## Hf6C5N (C2/m)
LDA results
density of states within about 0.4 eV of the Fermi energy: 0.157 states/eV per atom